Computed values

Task: estimate the PBEsol + SOC result for PtAuAl$_4$ [P4/mmm, No. 123].
Answer: electron-phonon coupling strength 0.37, partial λ of the lowest three phonon branches relative to λ$_{tot}$ 35 %, SC transition temperature (Tc) 0.14 K, T$_c$ (anisotropic) 0.14 K, T$_c$^McMillan 0.19 K and T$_c$^AD 0.19 K

Q: What does DFT (r2SCAN) give for SmPtAl [Pnma, No. 62]?
A: The electron-phonon coupling strength is 0.55, the partial λ of the lowest three phonon branches relative to λ$_{tot}$ is 29 %, the superconducting transition temperature neglecting 4f magnetic moments is 1.2 K, the superconducting critical temperature T$_c$ in anisotropic theory with 4f magnetism ignored is 1.3 K, the superconducting transition temperature from the McMillan equation without 4f moments is 1.4 K and the T$_c$ (Allen-Dynes, no 4f moments) is 1.4 K.

Task: estimate the DFT (r2SCAN) result for BaSrPd$_2$In$_4$ [Amm2, No. 38].
Answer: electron-phonon coupling strength 0.34, partial λ of the lowest three phonon branches relative to λ$_{tot}$ 32 %, SC transition temperature (Tc) 0.00 K, T$_c$ (anisotropic) 0.00 K, renormalized Sommerfeld coefficient γ$_0$(1 + λ$_{ep}$) 9.7 mJ/(K² mol of formula units) and electronic density of states N(E$_F$) for both spin directions 0.38 per eV per atom

Q: What does DFT (r2SCAN) give for Hf$_3$N [P6$_3$22, No. 182]?
A: The electron-phonon coupling strength is 0.23, the partial λ of the lowest three phonon branches relative to λ$_{tot}$ is 38 %, the SC transition temperature (Tc) is 0.00 K, the T$_c$ (anisotropic) is 0.00 K, the renormalized Sommerfeld coefficient γ$_0$(1 + λ$_{ep}$) is 2.5 mJ/(K² mol of formula units) and the electronic density of states N(E$_F$) for both spin directions is 0.22 per eV per atom.

Task: estimate the DFT (r2SCAN) result for DyCdGa [P-62m, No. 189].
Answer: electron-phonon coupling strength 0.10, partial λ of the lowest three phonon branches relative to λ$_{tot}$ 14 %, superconducting transition temperature neglecting 4f magnetic moments 0.00 K, superconducting critical temperature T$_c$ in anisotropic theory with 4f magnetism ignored 0.00 K, renormalized Sommerfeld coefficient γ$_0$(1 + λ$_{ep}$) 0.93 mJ/(K² mol of formula units) and electronic density of states N(E$_F$) for both spin directions 0.12 per eV per atom

Q: What does DFT (r2SCAN) give for Y$_3$Rh$_3$Ga$_8$ [Immm, No. 71]?
A: The electron-phonon coupling strength is 0.56, the partial λ of the lowest three phonon branches relative to λ$_{tot}$ is 15 %, the SC transition temperature (Tc) is 1.8 K, the T$_c$ (anisotropic) is 2.0 K, the T$_c$^McMillan is 2.0 K and the T$_c$^AD is 2.1 K.

Task: estimate the PBEsol + SOC result for YScZn$_2$Sn$_2$ [P6$_3$/mmc, No. 194].
Answer: electron-phonon coupling strength 0.12, partial λ of the lowest three phonon branches relative to λ$_{tot}$ 13 %, SC transition temperature (Tc) 0.00 K, T$_c$ (anisotropic) 0.00 K, renormalized Sommerfeld coefficient γ$_0$(1 + λ$_{ep}$) 2.9 mJ/(K² mol of formula units) and electronic density of states N(E$_F$) for both spin directions 0.18 per eV per atom

Q: What does PBEsol + SOC give for Ta4NiP [P4/mcc]?
A: The electron-phonon coupling strength is 0.55, the partial λ of the lowest three phonon branches relative to λ$_{tot}$ is 14 %, the SC transition temperature (Tc) is 1.9 K, the T$_c$ (anisotropic) is 2.1 K, the T$_c$^McMillan is 2.1 K and the T$_c$^AD is 2.2 K.

Task: estimate the DFT (r2SCAN) result for D022 titanium trialuminide.
Answer: electron-phonon coupling strength 0.17, partial λ of the lowest three phonon branches relative to λ$_{tot}$ 26 %, SC transition temperature (Tc) 0.00 K, T$_c$ (anisotropic) 0.00 K, renormalized Sommerfeld coefficient γ$_0$(1 + λ$_{ep}$) 4.3 mJ/(K² mol of formula units) and electronic density of states N(E$_F$) for both spin directions 0.39 per eV per atom

Q: What does PBEsol + SOC give for AlB2-type U$_2$Ti?
A: The electron-phonon coupling strength is 0.58, the partial λ of the lowest three phonon branches relative to λ$_{tot}$ is 60 %, the SC transition temperature (Tc) is 1.3 K, the T$_c$ (anisotropic) is 1.8 K, the T$_c$^McMillan is 1.6 K and the T$_c$^AD is 1.7 K.

Task: estimate the DFT (PBEsol) result for Co4Ga [I4/m].
Answer: electron-phonon mass enhancement parameter λ of minority-spin carriers 1.09 and minority-spin transport electron-phonon coupling constant 1.15

Task: estimate the DFT (r2SCAN) result for CaGaSn [P6$_3$/mmc, No. 194].
Answer: electron-phonon coupling strength 0.10, partial λ of the lowest three phonon branches relative to λ$_{tot}$ 30 %, SC transition temperature (Tc) 0.00 K, T$_c$ (anisotropic) 0.00 K, renormalized Sommerfeld coefficient γ$_0$(1 + λ$_{ep}$) 0.70 mJ/(K² mol of formula units) and electronic density of states N(E$_F$) for both spin directions 0.09 per eV per atom

Q: What does PBEsol + SOC give for cubic Laves phase ZrW$_2$?
A: The electron-phonon coupling strength is 0.22, the partial λ of the lowest three phonon branches relative to λ$_{tot}$ is 18 %, the SC transition temperature (Tc) is 0.00 K, the T$_c$ (anisotropic) is 0.00 K, the renormalized Sommerfeld coefficient γ$_0$(1 + λ$_{ep}$) is 4.1 mJ/(K² mol of formula units) and the electronic density of states N(E$_F$) for both spin directions is 0.47 per eV per atom.
Experiment gives it a superconducting temperature of 2.16 K.

Task: estimate the PBEsol + SOC result for half-Heusler MgNiBi.
Answer: electron-phonon coupling strength 0.27, partial λ of the lowest three phonon branches relative to λ$_{tot}$ 44 %, SC transition temperature (Tc) 0.00 K, T$_c$ (anisotropic) 0.00 K, renormalized Sommerfeld coefficient γ$_0$(1 + λ$_{ep}$) 4.2 mJ/(K² mol of formula units) and electronic density of states N(E$_F$) for both spin directions 0.47 per eV per atom

Task: estimate the DFT (r2SCAN) result for Pr$_2$InGe$_2$ [P4/mbm, No. 127].
Answer: electron-phonon coupling strength 0.51, partial λ of the lowest three phonon branches relative to λ$_{tot}$ 19 %, superconducting transition temperature neglecting 4f magnetic moments 0.92 K, superconducting critical temperature T$_c$ in anisotropic theory with 4f magnetism ignored 1.0 K, superconducting transition temperature from the McMillan equation without 4f moments 1.1 K and T$_c$ (Allen-Dynes, no 4f moments) 1.1 K

Q: What does DFT (r2SCAN) give for ZrMoGe [Pnma, No. 62]?
A: The electron-phonon coupling strength is 0.33, the partial λ of the lowest three phonon branches relative to λ$_{tot}$ is 11 %, the SC transition temperature (Tc) is 0.00 K, the T$_c$ (anisotropic) is 0.00 K, the renormalized Sommerfeld coefficient γ$_0$(1 + λ$_{ep}$) is 3.7 mJ/(K² mol of formula units) and the electronic density of states N(E$_F$) for both spin directions is 0.39 per eV per atom.

Q: What does DFT (PBEsol) give for Co$_5$Pt$_4$ [I4/mmm, No. 139]?
A: The electron-phonon mass enhancement parameter λ of minority-spin carriers is 0.83 and the minority-spin transport electron-phonon coupling constant is 0.86.

Q: What does DFT (r2SCAN) give for Ni2ZnGe [Fm-3m]?
A: The electron-phonon coupling strength is 0.61, the partial λ of the lowest three phonon branches relative to λ$_{tot}$ is 65 %, the SC transition temperature (Tc) is 1.8 K, the T$_c$ (anisotropic) is 2.6 K, the T$_c$^McMillan is 2.0 K and the T$_c$^AD is 2.1 K.

Q: What does DFT (PBEsol) give for EuBe$_{13}$ [Fm-3c, No. 226]?
A: The electron-phonon mass enhancement parameter λ of minority-spin carriers is 0.23 and the minority-spin transport electron-phonon coupling constant is 0.23.

Task: estimate the PBEsol + SOC result for Zr5SiSb3 [P63/mcm].
Answer: electron-phonon coupling strength 0.28, partial λ of the lowest three phonon branches relative to λ$_{tot}$ 8 %, SC transition temperature (Tc) 0.00 K, T$_c$ (anisotropic) 0.00 K, renormalized Sommerfeld coefficient γ$_0$(1 + λ$_{ep}$) 11 mJ/(K² mol of formula units) and electronic density of states N(E$_F$) for both spin directions 0.42 per eV per atom

Task: estimate the PBEsol + SOC result for NiPtCuGa [Pmmm].
Answer: electron-phonon coupling strength 0.15, partial λ of the lowest three phonon branches relative to λ$_{tot}$ 45 %, SC transition temperature (Tc) 0.00 K, T$_c$ (anisotropic) 0.00 K, renormalized Sommerfeld coefficient γ$_0$(1 + λ$_{ep}$) 3.1 mJ/(K² mol of formula units) and electronic density of states N(E$_F$) for both spin directions 0.28 per eV per atom

Q: What does DFT (r2SCAN) give for La$_3$Pd$_2$CuIn$_3$ [P-62m, No. 189]?
A: The electron-phonon coupling strength is 0.44, the partial λ of the lowest three phonon branches relative to λ$_{tot}$ is 24 %, the SC transition temperature (Tc) is 0.35 K, the T$_c$ (anisotropic) is 0.37 K, the T$_c$^McMillan is 0.40 K and the T$_c$^AD is 0.41 K.

Task: estimate the DFT (r2SCAN) result for Sc2VCo3 [R-3m].
Answer: electron-phonon coupling strength 0.30, partial λ of the lowest three phonon branches relative to λ$_{tot}$ 20 %, SC transition temperature (Tc) 0.00 K, T$_c$ (anisotropic) 0.00 K, renormalized Sommerfeld coefficient γ$_0$(1 + λ$_{ep}$) 13 mJ/(K² mol of formula units) and electronic density of states N(E$_F$) for both spin directions 0.68 per eV per atom

Task: estimate the DFT (r2SCAN) result for epsilon-Cu$_3$Sn [Pmmn, No. 59].
Answer: electron-phonon coupling strength 0.28, partial λ of the lowest three phonon branches relative to λ$_{tot}$ 28 %, SC transition temperature (Tc) 0.00 K, T$_c$ (anisotropic) 0.00 K, renormalized Sommerfeld coefficient γ$_0$(1 + λ$_{ep}$) 3.0 mJ/(K² mol of formula units) and electronic density of states N(E$_F$) for both spin directions 0.25 per eV per atom
In experiments on Cu3Sn (phase not stated), the superconducting temperature is 1.31 K.

Task: estimate the DFT (PBEsol) result for Ni$_3$Pt [Pmmm, No. 47].
Answer: electron-phonon mass enhancement parameter λ of minority-spin carriers 0.39 and minority-spin transport electron-phonon coupling constant 0.43

Q: What does PBEsol + SOC give for 1T-nickel ditelluride [P-3m1, No. 164]?
A: The electron-phonon coupling strength is 0.41, the partial λ of the lowest three phonon branches relative to λ$_{tot}$ is 52 %, the SC transition temperature (Tc) is 0.26 K, the T$_c$ (anisotropic) is 0.35 K, the T$_c$^McMillan is 0.30 K and the T$_c$^AD is 0.30 K.

Task: estimate the DFT (r2SCAN) result for SrHg$_2$In$_2$ [I4/mmm, No. 139].
Answer: electron-phonon coupling strength 0.61, partial λ of the lowest three phonon branches relative to λ$_{tot}$ 47 %, SC transition temperature (Tc) 0.96 K, T$_c$ (anisotropic) 0.98 K, T$_c$^McMillan 1.1 K and T$_c$^AD 1.2 K

Q: What does DFT (r2SCAN) give for CaPdIn$_2$ [Cmcm, No. 63]?
A: The electron-phonon coupling strength is 0.33, the partial λ of the lowest three phonon branches relative to λ$_{tot}$ is 30 %, the SC transition temperature (Tc) is 0.00 K, the T$_c$ (anisotropic) is 0.00 K, the renormalized Sommerfeld coefficient γ$_0$(1 + λ$_{ep}$) is 5.0 mJ/(K² mol of formula units) and the electronic density of states N(E$_F$) for both spin directions is 0.40 per eV per atom.

Q: What does PBEsol + SOC give for CaPdPb [P-62m, No. 189]?
A: The electron-phonon coupling strength is 0.32, the partial λ of the lowest three phonon branches relative to λ$_{tot}$ is 32 %, the SC transition temperature (Tc) is 0.00 K, the T$_c$ (anisotropic) is 0.00 K, the renormalized Sommerfeld coefficient γ$_0$(1 + λ$_{ep}$) is 3.6 mJ/(K² mol of formula units) and the electronic density of states N(E$_F$) for both spin directions is 0.39 per eV per atom.

Q: What does DFT (r2SCAN) give for eta-Ti$_3$Zn$_3$O?
A: The electron-phonon coupling strength is 0.58, the partial λ of the lowest three phonon branches relative to λ$_{tot}$ is 3 %, the SC transition temperature (Tc) is 3.3 K, the T$_c$ (anisotropic) is 3.9 K, the T$_c$^McMillan is 3.7 K and the T$_c$^AD is 3.8 K.

Q: What does DFT (r2SCAN) give for DyOsB2 [Pnma]?
A: The electron-phonon coupling strength is 0.61, the partial λ of the lowest three phonon branches relative to λ$_{tot}$ is 10 %, the superconducting transition temperature neglecting 4f magnetic moments is 3.8 K, the superconducting critical temperature T$_c$ in anisotropic theory with 4f magnetism ignored is 4.0 K, the superconducting transition temperature from the McMillan equation without 4f moments is 4.6 K and the T$_c$ (Allen-Dynes, no 4f moments) is 4.7 K.

Q: What does DFT (r2SCAN) give for C49 zirconium disilicide?
A: The electron-phonon coupling strength is 0.23, the partial λ of the lowest three phonon branches relative to λ$_{tot}$ is 20 %, the SC transition temperature (Tc) is 0.00 K, the T$_c$ (anisotropic) is 0.00 K, the renormalized Sommerfeld coefficient γ$_0$(1 + λ$_{ep}$) is 1.8 mJ/(K² mol of formula units) and the electronic density of states N(E$_F$) for both spin directions is 0.21 per eV per atom.